Within rev-vdW-DF2, the (100) surface of BaCdSbF (space group P4/nmm) (4.6 Å film) is found to have an electron affinity of 3.35 eV.

Within PBE, the (010) surface of InGa2As3 (space group Imm2) (12.5 Å film) is found to have an electron affinity of 4.22 eV.